Simulation summary

Crystal  Space group  System  Theory  Remark  Energy of formation [eV per atom]
Mg6Zn4CdSi  Cmmm  -  DFT (r2SCAN)  -  -0.02
Pb4SnS2Se3  R-3m  -  r²SCAN+rVV10  -  -0.65
Bi4As2Se3  P-3m1  -  DFT (LDA)  doubtful: it includes the strain energy of another functional's geometry  -0.18
C2ClNO  P-1  -  SevenNet-0+D3(BJ) (machine-learned potential)  doubtful: it relaxed to a cell whose proportions differ from the given one's by over 8%  -0.16
Sr2ZrTiO6  P4mm  -  DFT (r2SCAN)  doubtful: it includes the strain energy of another functional's geometry  -3.48
HfSi3C4  P-43m  Imm2-type order, 50% pairs of dissimilar atoms  DFT (r2SCAN)  -  -0.17
Ba2OsN2  I4/mmm  -  MACE-MPA-0 (machine-learned potential)  -  -0.41
MgSn3N  Pm-3m  -  TPSS  -  0.34
Co3RuNi4Si4  Cm  -  SevenNet-l3i5 (machine-learned potential)  doubtful: it relaxed to a cell whose proportions differ from the given one's by over 8%  -0.52
Li2SiTe3  P31m  -  WC  doubtful: it includes the strain energy of another functional's geometry  -0.39
C18H12AgS12  P-1  -  SOGGA  doubtful: it includes the strain energy of another functional's geometry  0.10
Be2SnPbP4  I-4  -  hybrid DFT (HSE06)  doubtful: it includes the strain energy of another functional's geometry  -0.17
WGaBr6  F-43m  -  WC  -  -0.67
NaGdRuH6  F-43m  -  SevenNet-0 (machine-learned potential)  -  -0.57
Nb3MoCo2Cu2  P4mm  -  SevenNet-l3i5 (machine-learned potential)  -  0.04
PbZn2O3  Immm  -  DFT (r2SCAN)  -  -1.35